First-principles data

1. orthorhombic Al2 Mg1 (Cmmm): PET-OMat-S (machine-learned potential) energy per atom referenced to the I4/mmm atomic arrangement -1.225 meV per atom
2. orthorhombic Hg2 Mg1 Se4 Zn1 (Pmm2): PBEsol heat of formation -0.55 eV atom⁻¹
3. ZrBr4 (P2/c), -1.5% biaxial strain in the (001) plane: r2SCAN+D3(BJ) (remark: doubtful) harmonic average of the effective mass of holes over crystal directions 1.244 mₑ
4. cubic Cd1 F3 Rb1 (Pm$\bar{3}$m), -2.25% biaxial strain in the (110) plane: PBE electron effective mass m* 0.43 mₑ
5. monoclinic Al3 Ni1 Ru3 (Cm): PET-OMat-S (machine-learned potential) heat of formation -0.43 eV atom⁻¹
6. orthorhombic Si8 Ti1 W3 (Immm): PBEsol (remark: doubtful: the average over energy may be far from the value at the Fermi level itself, and can even change the other way) electronic DOS in a window of about ±0.4 eV centered on the Fermi energy 0.256 states/eV per atom
7. Ba4GaTaO8 (C2/m), +1.2% uniaxial strain along [100]: HSE06@PBE calculated direct band gap 5.004 eV
8. monoclinic Fe1 Ni1 P2 S6 (C2): rev-vdW-DF2 atomic volume 18.4 Å³ per atom
9. rhombohedral Cl4 Cs6 O1 (R$\bar{3}$c), +1% uniaxial strain along [0001]: r2SCAN electron effective mass m* 0.42 mₑ
10. BaPbV2Se6 (P-6m2): PW91 magnetic moment 0.17 Bohr magnetons per atom
11. cubic In1 Li2 Pd1 (F$\bar{4}$3m): vdW-DF2 lowest Γ-point phonon frequency excluding acoustic modes (imaginary reported as negative) 111.2 cm-1
12. δ3-MoN, +0.75% uniaxial strain along [0001]: PBE electronic DOS in a window of about ±0.4 eV centered on the Fermi energy 0.418 states/eV per atom, uniaxial stress (tension positive) 4.428 GPa